DFT results

Within PBEsol, PtN2 (Pa-3) is found to have a hole mass (harmonic mean over directions) of 0.275 m_e.
The (100) face of Ni₇As₂Te (I4/mmm) (7.6 Å thin film) was studied in r2SCAN, where its density of states within about 0.2 eV of the Fermi level equals 0.741 states/eV per atom.
CuAu-ordered Ga2AsSb (P-4m2) was studied in PET-MAD-S 1.6 (machine-learned potential), where its volume equals 25.8 Å³ per atom.
Within PBEsol, Pd₃Sn₄ (P-1) is found to have a density of states within about 0.4 eV of the Fermi level of 0.386 states/eV per atom.
The (10-11) face of potassium trifluorostannate(II) (KSnF₃) (R-3) (10.7 Å thin film) was studied in PBEsol, where its ionization potential equals 5.12 eV.
Within r²SCAN+D3(BJ), Nb2Se8ICl (P1) is found to have an energy of formation of -0.62 eV per atom.
The (100) face of Ru₃Ir (Pmmn) (8.5 Å thin film) was studied in WC, where its computed band gap equals 0.00 eV.
Within SevenNet-l3i5 (machine-learned potential), VCu (Pmma) is found to have a volume of 12.3 Å³ per atom.